1. Ba2 O6 Sn1 Zr1 (space group P4/mmm, tetragonal), at 4 GPa: PBEsol lattice parameter a 5.824 Å, cell parameter along the c axis 4.147 Å, mass per unit volume 6.854 g cm⁻³, mean nearest-neighbor separation 2.229 Å, mean bond length between the Zr site and its 6 nearest neighbours 2.070 Å
2. O6 Sn1 Sr2 Ti1 (space group P4/mmm, tetragonal), at 4 GPa: LDA lattice parameter a 5.535 Å, cell parameter along the c axis 3.930 Å, mass per unit volume 6.038 g cm⁻³, mean nearest-neighbor separation 2.096 Å, minimum first-shell coordination distance d$_{min}$ of O 1.907 Å, maximum first-shell bond length around oxygen 2.007 Å
3. RuFeAl2 (space group P4/mmm), at 2 GPa: PBE lattice parameter a 2.945 Å, cell parameter along the c axis 5.864 Å, mass per unit volume 6.884 g cm⁻³, mean nearest-neighbor separation 2.535 Å, minimum first-shell coordination distance d$_{min}$ of Fe 2.522 Å, maximum first-shell bond length around iron 2.522 Å
4. Mg2TlAl (space group F-43m): r²SCAN lattice parameter a 7.097 Å, mass per unit volume 5.202 g cm⁻³, mean nearest-neighbor separation 3.073 Å